Computed values

Crystal & Symmetry & Functional & Remark & Density of states within about 0.2 eV of the Fermi level [states/eV per atom] & Spin polarisation near the Fermi level [%] \\
\hline
DyAu3Ga2 & P6/mmm & HSE & doubtful & 0.846 & -64.22 \\